Our DFT code (r2SCAN) predicts that ZnTe with 10^19.3 arsenic dopant atoms per cubic centimetre, synthesized at 1000 °C with the anion share set to 0 has a log10 of the holes per cm³ of 19.30 and a supersaturation of -0.597 eV.

VASP (PBEsol with hybrid band edges) predicts that WSe2 with 10^19.4 tantalum dopant atoms per cubic centimetre, synthesized at 1100 °C with the anion share set to 0.6 has a log10 of the holes per cm³ of 18.40, an acceptor level of 0.158 eV and a supersaturation of -0.898 eV.

VASP (PBEsol with hybrid band edges) predicts that aluminum-doped 4H-SiC with a doping concentration of 10^20.15 cm⁻³, grown at 2100 °C and anion share 1 has a log10 of the holes per cm³ of 17.76, a log10 of the solubility per cm³ of 20.24 and a supersaturation of -0.0669 eV.

VASP (PBEsol with hybrid band edges) gives Ge, doped with 10^20.1 cm⁻³ Ga, grown at 700 °C a log10 of the holes per cm³ of 20.10, a log10 of the compensating charge per cm³ of 12.85, a log10 of the solubility per cm³ of 20.49 and a supersaturation of -0.244 eV.

VASP (PBEsol) predicts that GaAs with 10% GaP, doped with 10^19.3 cm⁻³ Be, grown at 1000 °C with anion share 0.5 and 10^−1 bar of hydrogen, annealed at 475 °C has a log10 of the holes per cm³ of 19.28 and a supersaturation of -0.787 eV.

Our DFT code (r2SCAN) gives InAs-based alloy (GaAs fraction: 47%, dopant: Be, doping level: 10^16.6/cm³, growth temp.: 850 °C, anion share: 1) a log10 of the holes per cm³ of 15.52, an acceptor level of 0.0173 eV, a log10 of the solubility per cm³ of 19.60 and a supersaturation of -0.845 eV.

HSE (33% exact exchange) defect energies in mass action predicts that GaAs with 10^18.1 beryllium dopant atoms per cubic centimetre, synthesized at 600 °C with the anion share set to 0.42 has a log10 of the holes per cm³ of 18.07 and a supersaturation of -0.425 eV.

VASP (PBEsol with hybrid band edges) gives CdTe with 10^17.75 arsenic dopant atoms per cubic centimetre, synthesized at 1000 °C with the anion share set to 0.2 a log10 of the holes per cm³ of 17.34, a log10 of the compensating charge per cm³ of 17.29 and a supersaturation of -0.679 eV.

Our DFT code (r2SCAN) gives InP with 10^18.4 magnesium dopant atoms per cubic centimetre, synthesized at 735 °C with the anion share set to 1 a log10 of the holes per cm³ of 18.31, a log10 of the compensating charge per cm³ of 14.75 and a supersaturation of 0.353 eV.

VASP (PBEsol) predicts that GaSe with 10^18.31 cadmium dopant atoms per cubic centimetre, synthesized at 620 °C with the anion share set to 1 has a log10 of the holes per cm³ of 18.11, a log10 of the compensating charge per cm³ of 15.29 and a supersaturation of 0.210 eV.

VASP (PBEsol) gives AlAs with 40% GaAs, doped with 10^18.43 cm⁻³ Be, grown at 500 °C with anion share 0.3 a log10 of the holes per cm³ of 18.27 and a supersaturation of -0.173 eV.

HSE (25% exact exchange in Si, 33% in Ge) defect energies with mass action gives Si, doped with 10^19.8 cm⁻³ B, grown at 1000 °C a log10 of the holes per cm³ of 19.80 and a supersaturation of 0.255 eV.

VASP (PBEsol) gives a GaP–InP alloy (47% InP) with magnesium and tellurium doping levels of 10^18.8 and 10^18.65 cm⁻³, respectively, grown at 1000 °C (anion share 0.68, hydrogen pressure 10^−4 bar) and post-annealed at 600 °C a log10 of the holes per cm³ of 18.26, a log10 of the solubility per cm³ of 19.38 and a supersaturation of -0.146 eV.

Our DFT code (r2SCAN) gives SnSe with 10^20.15 sodium dopant atoms per cubic centimetre, synthesized at 490 °C with the anion share set to 1 a log10 of the holes per cm³ of 20.20, an acceptor level of 0.00104 eV, a log10 of the solubility per cm³ of 20.36 and a supersaturation of -0.0793 eV.

Our DFT code (r2SCAN) predicts that SiGe alloy (Ge content: 25%, Al concentration: 10^19.6/cm³, growth: 900 °C in 10^−1 bar hydrogen, post-growth anneal: 300 °C) has a log10 of the holes per cm³ of 19.60, an acceptor level of 0.0268 eV and a supersaturation of -0.111 eV.

VASP (PBEsol with hybrid band edges) gives GaP with 10^17 beryllium dopant atoms per cubic centimetre, synthesized at 1000 °C with the anion share set to 0.3 a log10 of the holes per cm³ of 16.98, a log10 of the compensating charge per cm³ of 12.8, a log10 of the solubility per cm³ of 20.39 and a supersaturation of -1.30 eV.

VASP (PBEsol with hybrid band edges) gives niobium-doped WS2 with a dopant concentration of 10^15.3 cm⁻³, annealed at 650 °C after growth at 675 °C, an anion share of 0.6 and a hydrogen partial pressure of 10^−0.5 bar (remark: hydrogen from H2 or its compound with the anion, whichever gives it the lower chemical potential) a log10 of the holes per cm³ of 15.16, an acceptor level of 0.186 eV, a log10 of the solubility per cm³ of 20.22 and a supersaturation of -1.51 eV.

VASP (PBEsol with hybrid band edges) gives GaAs, doped with 10^16.7 cm⁻³ Zn, grown at 1000 °C with anion share 0.4 a log10 of the holes per cm³ of 16.74, a log10 of the compensating charge per cm³ of 14.83, a log10 of the solubility per cm³ of 20.13 and a supersaturation of -1.56 eV.

VASP (PBEsol with hybrid band edges) predicts that WS2-based alloy (MoS2 fraction: 30%, dopant: Nb, doping level: 10^20.7/cm³, growth temp.: 1000 °C, anion share: 0.9) has a log10 of the holes per cm³ of 20.70 and a supersaturation of 0.149 eV.

VASP (PBEsol) gives silicon alloyed with 10% germanium and grown at 900 °C with 10^19.25 gallium atoms per cubic centimeter a log10 of the holes per cm³ of 19.25, a log10 of the compensating charge per cm³ of 12.43, a log10 of the solubility per cm³ of 20.07 and a supersaturation of -0.237 eV.

HSE (33% exact exchange) defect energies in mass action gives ZnTe, doped with 10^17.9 cm⁻³ As, grown at 950 °C with anion share 0.25 a log10 of the holes per cm³ of 17.76, a log10 of the compensating charge per cm³ of 14.33, a log10 of the solubility per cm³ of 19.67 and a supersaturation of -0.867 eV.

HSE (33% exact exchange) defect energies in mass action gives 400 °C-annealed GaAs with an AlAs content of 30% and zinc doping of 10^19.65 cm⁻³ (growth conditions: 900 °C, anion share 0.6, 10^−1 bar hydrogen) a log10 of the holes per cm³ of 19.65, a log10 of the compensating charge per cm³ of 16.96, a log10 of the solubility per cm³ of 19.94 and a supersaturation of -0.134 eV.

Our DFT code (r2SCAN) predicts that MoSe2 with 10^20.6 niobium dopant atoms per cubic centimetre, synthesized at 1100 °C with the anion share set to 0.8 has a log10 of the holes per cm³ of 20.60, an acceptor level of 0.0840 eV and a supersaturation of -0.277 eV.

HSE06 defect energies with mass action gives MoTe2, doped with 10^20.35 cm⁻³ Nb, grown at 800 °C with anion share 0.6 and 10^−4 bar of hydrogen, annealed at 675 °C a log10 of the holes per cm³ of 19.97, a log10 of the solubility per cm³ of 21.03 and a supersaturation of -0.341 eV.

VASP (PBEsol with hybrid band edges) predicts that WS2-based alloy (WSe2 fraction: 34%, dopant: Nb, doping level: 10^20.7/cm³, growth temp.: 1100 °C, anion share: 0.72) has a log10 of the holes per cm³ of 20.70, a log10 of the solubility per cm³ of 20.60 and a supersaturation of 0.0652 eV.

Our DFT code (r2SCAN) predicts that 200 °C-annealed SnS with a SnSe content of 10% and lithium doping of 10^19.42 cm⁻³ (growth conditions: 200 °C, anion share 1, 10^−1.5 bar hydrogen) (remark: hydrogen from H2 or its compound with the anion, whichever gives it the lower chemical potential) has a log10 of the holes per cm³ of 19.43, a log10 of the solubility per cm³ of 19.83 and a supersaturation of -0.0943 eV.

VASP (PBEsol with hybrid band edges) gives MoS2-based alloy (WS2 fraction: 45%, dopant: Nb, doping level: 10^20.7/cm³, growth temp.: 900 °C, anion share: 0.4) a log10 of the holes per cm³ of 20.70, an acceptor level of 0.181 eV, a log10 of the solubility per cm³ of 20.28 and a supersaturation of 0.431 eV.

VASP (PBEsol with hybrid band edges) predicts that CdTe with 8% MgTe, doped with 10^17 cm⁻³ Na, grown at 800 °C with anion share 0.9 has a log10 of the holes per cm³ of 16.63, an acceptor level of 0.0633 eV, a log10 of the solubility per cm³ of 20.26 and a supersaturation of -0.600 eV.

Our DFT code (r2SCAN) gives silicon alloyed with 30% germanium and grown at 700 °C with 10^18.7 zinc atoms per cubic centimeter a log10 of the holes per cm³ of 18.49, a log10 of the compensating charge per cm³ of 13.48 and a supersaturation of 0.595 eV.

Our DFT code (r2SCAN) predicts that 350 °C-annealed GaSb with an AlSb content of 40% and beryllium doping of 10^19.91 cm⁻³ (growth conditions: 700 °C, anion share 0.92, 10^−3 bar hydrogen) has a log10 of the holes per cm³ of 19.91, an acceptor level of 0.0177 eV, a log10 of the solubility per cm³ of 20.50 and a supersaturation of -0.327 eV.

VASP (PBEsol with hybrid band edges) predicts that GaSb with 10^19.18 beryllium dopant atoms per cubic centimetre, synthesized at 400 °C with the anion share set to 0.65 has a log10 of the holes per cm³ of 19.18, a log10 of the compensating charge per cm³ of 13.55 and a supersaturation of -0.0637 eV.

HSE (33% exact exchange) defect energies in mass action gives AlSb-based alloy (GaSb fraction: 33%, dopant: Zn, doping level: 10^19.9/cm³, growth temp.: 700 °C, anion share: 0.6) a log10 of the holes per cm³ of 19.90, a log10 of the compensating charge per cm³ of 16.5 and a supersaturation of -0.165 eV.